rock-salt ScP (Fm-3m), (001) surface, 5.3 Å film | rSCAN (remark: doubtful: it includes the strain energy of another functional's geometry) | surface energy: 0.8 J/m2
TaNO (C2/m), (001) surface, 19.2 Å film | PBEsol | surface energy: 1.3 J/m2
zinc-blende GaP (F-43m), (110) surface, 11.7 Å film | r2SCAN+rVV10 | surface energy: 1.1 J/m2; vs observed: surface energy 1.5 J/m² (single crystal, (110) face, indentation bend fracture)
rock-salt ScS (Fm-3m), (110) surface, 14.6 Å film | BLYP | surface energy: 0.8 J/m2
CuO (P42/mmc), (101) surface, 7.6 Å film | PET-MAD-S 1.6 (machine-learned potential) | surface energy: 0.8 J/m2
(0001)-oriented WRh$_{3}$ surface (P6$_{3}$/mmc, #194), 4.3 Å thick film | PBEsol | surface energy: 2.6 J/m2
(10-10)-oriented wurtzite gallium(III) nitride surface, 5.5 Å thick film | LDA (remark: doubtful: it includes the strain energy of another functional's geometry) | surface energy: 1.8 J/m2
CoAg (R-3m), (11-20) surface, 5.4 Å film | revPBE (remark: doubtful: it includes the strain energy of another functional's geometry) | surface energy: 1.2 J/m2